Compound; Symmetry; Theory; Density of states within about 0.2 eV of the Fermi level [states/eV per atom]; Mean Fermi velocity [10⁵ m/s]
MgTiPtCu; F-43m; r2SCAN+SOC; 0.724; 3.213
HfTiMnCo; P4mm; WC; 0.566; 2.749